Simulation summary

At the rev-vdW-DF2//r²SCAN+rVV10 level, RuO4 adsorbed on clean CoSi2(111) whose top three atomic planes are Si, Co and Si, in that order (lateral cell area: 1.10 nm²) (remark: not checked against measurements) shows a ΔE_ads for the molecularly adsorbed state (negative = stable) of -4.97 eV.

At the rev-vdW-DF2//r²SCAN+rVV10 level, AlCl3 adsorbed on a full inhibitor layer of butanethiol (bound by BuSH → C4H9S* + ½ H2; 5.9 per nm²), less one molecule per cell, on bare molybdenum(110) (lateral cell area: 1.54 nm²) (remark: not checked against measurements; it binds more strongly between the inhibitors) shows a ΔE_ads for the molecularly adsorbed state (negative = stable) of -0.49 eV.

According to optB88-vdW//r²SCAN+rVV10, tricarbonyl(cycloheptatriene)molybdenum adsorbed on a full inhibitor layer of 3-hexyne (bound by hexyne → C6H9* + ½ H2; 2.8 per nm²), less one molecule per cell, on pristine TiN(100) (lateral cell area: 1.78 nm²) (remark: not checked against measurements; its electronic state is in doubt) has a ΔE_ads for the molecularly adsorbed state (negative = stable) of -1.29 eV.

According to optB88-vdW//r²SCAN+rVV10, MoCl5 adsorbed on a full inhibitor layer of phenylphosphonic acid (bound by PhPO3H2 + OH* → PC6H6O3* + H2O; 3.6 per nm²) on amorphous Al2O3 with 7.2 OH per nm² (1.11 nm² cell) (remark: not checked against measurements; includes a rearrangement of the surface; one patch of a glass that a learned potential made; the slab has a lower form) has a ΔE_ads for the molecularly adsorbed state (negative = stable) of -1.04 eV.

According to HSE06-D3(BJ)//r²SCAN+rVV10, tricarbonyl(trimethylenemethane)ruthenium adsorbed on a full inhibitor layer of 3-hexyne (bound by hexyne + H* → C6H11*; 2.7 per nm²) on amorphous WO3 with an OH density of 4.1 nm⁻², as a model of native W oxide (lateral cell area: 1.46 nm²) (remark: not checked against measurements; one patch of a glass that a learned potential made) has a ΔE_ads for the molecularly adsorbed state (negative = stable) of -0.69 eV.

According to r²SCAN+rVV10, (tert-butylimido)tris(dimethylamido)tantalum adsorbed on a full inhibitor layer of butanethiol (bound by BuSH → C4H9S* + ½ H2; 6.1 per nm²) on bare tungsten(110) (lateral cell area: 1.48 nm²) (remark: not checked against measurements) has a ΔE_ads for the molecularly adsorbed state (negative = stable) of -0.59 eV.

According to HSE06-D3(BJ)//r²SCAN+rVV10, tetrakis(tert-butoxo)hafnium adsorbed on HfO2 (amorphous, bare surface) (lateral cell area: 1.19 nm²) (remark: not checked against measurements; crowded by its periodic images; one patch of a glass that a learned potential made) has a ΔE_ads for the molecularly adsorbed state (negative = stable) of -3.89 eV.

According to optB88-vdW//r²SCAN+rVV10, H2 adsorbed on a full inhibitor layer of N,N-dimethylaniline (bound by PhNMe2 → C8H10N* + ½ H2; 1.9 per nm²) on bare ruthenium(0001) (lateral cell area: 1.57 nm²) (remark: r2SCAN+rVV10 missed its lab check on layers' densities and losses) has a ΔE_ads for the molecularly adsorbed state (negative = stable) of -0.12 eV.

According to r²SCAN+rVV10, (1,3-cyclohexadiene)(methylcyclopentadienyl)iridium adsorbed on a full inhibitor layer of (dimethylamino)trimethylsilane (bound by SiMe3(NMe2) + H* → SiC3H9* + C2H7N; 2.8 per nm²) on amorphous SiO2 with 4.1 OH per nm² (1.45 nm² cell) (remark: not checked against measurements; one patch of a glass that a learned potential made; the slab has a lower form) has a ΔE_ads for the molecularly adsorbed state (negative = stable) of -0.63 eV.

At the rev-vdW-DF2//r²SCAN+rVV10 level, tricarbonyl(1,3-cyclohexadiene)ruthenium adsorbed on a full inhibitor layer of acetylacetone (enol) (bound by Hacac → C5H7O2* + ½ H2; 2.7 per nm²) on bare Cu(111) (1.48 nm² cell) (remark: not checked against measurements; the inhibitors move aside, over an unknown barrier) shows a ΔE_ads for the molecularly adsorbed state (negative = stable) of -0.16 eV.

According to HSE06-D3(BJ)//r²SCAN+rVV10, bis(ethylcyclopentadienyl)ruthenium adsorbed on a full inhibitor layer of aniline (bound by aniline + OH* → C6H6N* + H2O; 4.3 per nm²) on non-crystalline InGaZnO4 with 6.9 surface OH groups per square nanometer (lateral cell area: 1.16 nm²) (remark: not checked against measurements; one patch of a glass that a learned potential made; the slab has a lower form) has a ΔE_ads for the molecularly adsorbed state (negative = stable) of -0.82 eV.

At the r²SCAN+rVV10 level, MoCl5 adsorbed on a full inhibitor layer of acetylacetone (enol) (bound by Hacac + OH* → C5H7O2* + H2O; 2.5 per nm²), less one molecule per cell, on disordered RuO2 on Ru(0001) with an OH density of 3.8 nm⁻² (ruthenium native-oxide model) (lateral cell area: 1.57 nm²) (remark: not checked against measurements; includes a rearrangement of the surface; one patch of a glass that a learned potential made) shows a ΔE_ads for the molecularly adsorbed state (negative = stable) of -2.18 eV.

At the r²SCAN+rVV10 level, H2 adsorbed on amorphous Si3N4 with 4.3 NH2 and 4.3 NH per nm², carrying the product of N-H* + MoCp2H2 → N-MoH2(C5H5)* + CpH (lateral cell area: 1.16 nm²) (remark: not checked against measurements; includes a rearrangement of the surface; one patch of a glass that a learned potential made; the slab has a lower form) shows a ΔE_ads for the molecularly adsorbed state (negative = stable) of -0.22 eV.

At the r²SCAN+rVV10 level, tetrakis(ethylmethylamido)hafnium adsorbed on H/Si(110) (1 H on each first-layer Si) (lateral cell area: 1.25 nm²) (remark: not checked against measurements; crowded by its periodic images) shows a ΔE_ads for the molecularly adsorbed state (negative = stable) of -0.72 eV.

According to rev-vdW-DF2//r²SCAN+rVV10, trichloro(cyclopentadienyl)hafnium adsorbed on bare cubic TaN(100), distorted (lateral cell area: 1.54 nm²) (remark: not checked against measurements; a structure isn't fully relaxed; its electronic state is in doubt; the ideal slab's distortion is peculiar to this cell) has a ΔE_ads for the molecularly adsorbed state (negative = stable) of -3.13 eV.

According to rev-vdW-DF2//r²SCAN+rVV10, HfCl4 adsorbed on a full inhibitor layer of (dimethylamino)trimethylsilane (bound by SiMe3(NMe2) + H* → SiC3H9* + C2H7N; 2.3 per nm²), less one molecule per cell, on hydroxylated rutile SnO2(110), with 4.7 terminal OH and 4.7 bridging OH per nm² (1.29 nm² cell) (remark: not checked against measurements; sensitive to the slab's thickness) has a ΔE_ads for the molecularly adsorbed state (negative = stable) of -1.37 eV.